DFT results

PBEsol run on half-Heusler BiRhHf finished: theoretical smallest valence-to-conduction band gap at the same k-point = 0.299 eV
PET-MAD-S 1.6 (machine-learned potential) run on tetragonal Pd₆MgY (space group P4/mmm, No. 123) finished: c44 = 66.20 GPa, Voigt-Reuss-Hill Poisson ratio ν_VRH = 0.335, isotropic aggregate VP = 4.404 km/s, isotropic aggregate VS = 2.195 km/s, Debye temperature ΘD from the average sound velocity = 289.6 K
r2SCAN run on beta-Sn (space group I41/amd) finished: resistivity–mean free path product in the basal plane = 8.485 10⁻¹⁶ Ω m², ρλ along the c-axis = 9.931 10⁻¹⁶ Ω m²
SCAN run on rhombohedral Ge₂Si₂C (space group R3m, No. 160), (0001) biaxial strain, ε = +1.2% finished: DOS near EF (about ±0.2 eV) = 0.099 states/eV per atom
MS1 run on HfAuCuIn (space group F-43m), on the lattice of HfPdCuIn finished: theoretical band-gap energy = 0.0 eV
PBEsol run on monoclinic CaTlNaS₂ (space group C2/m, No. 12) finished: CBM effective mass = 0.48 m_0
PET-OMat-S (machine-learned potential) run on cubic YAgMgCa (space group F4̄3m, No. 216) finished: minimum optical phonon frequency ω_min at the Γ point (imaginary modes negative) = 69.58 cm^-1
PBEsol run on Ba2SrRuS6 (space group R-3) (remark: not the ground state) finished: volume per atom = 25 Å³ per atom
HSE06 run on MgCO3 (space group P321) finished: theoretical smallest valence-to-conduction band gap at the same k-point = 7.170 eV
HSE06 run on orthorhombic NbTaNa₂O₆ (space group Imm2, No. 44) finished: ΔEf = -2.6 eV per atom
DD-RSH-CAM run on cubic HgLiRbTe (space group F4̄3m, No. 216) finished: theoretical band-gap energy = 2.0 eV
HSE06 run on tetragonal AlZn₂Au (space group I4̄m2, No. 119) finished: volume per atom = 16 Å³ per atom